InCa2N (Cmcm), r2SCAN structure, axes a < c < b / r2SCAN + SOC + Boltzmann transport with a constant mean free path (remark: not checked against measurements) / transverse orbital magnetoresistance Δρ/ρ (averaged over three axes, with field times mean free path at 100 T nm) 1.6 % / transverse orbital magnetoresistance Δρ/ρ (averaged over three axes, with field times mean free path at 1000 T nm) 64 % / longitudinal orbital magnetoresistance Δρ/ρ (averaged over three axes, with field times mean free path at 100 T nm) 0.32 % / longitudinal orbital magnetoresistance Δρ/ρ (averaged over three axes, with field times mean free path at 1000 T nm) 13 %
TiAl2 (Cmmm), missing Al atom, site of multiplicity 2 and symmetry mmm, lowest such form found, with the a axis shorter than b / r2SCAN + dilute-defect thermodynamics with r2SCAN vibrations (remark: this method missed its lab check on diffusion in compounds; uses lower magnetic states in which it wasn't relaxed) / log10 of the equilibrium concentration per lattice site at 400 °C (stoichiometric crystal) -13.4 / log10 of the equilibrium concentration per lattice site at 400 °C (0.2 at.% excess Al) -15.4 / log10 of the equilibrium concentration per lattice site at 400 °C (0.2 at.% excess Ti) -11.5